r²SCAN+rVV10 with HSE06 band edges predicts that hexagonal BaAgSb(0001)/InSe(0001) (P6̄m2) has a valence offset (film less substrate) of 1.16 eV and a conduction offset (film less substrate) of 0.417 eV.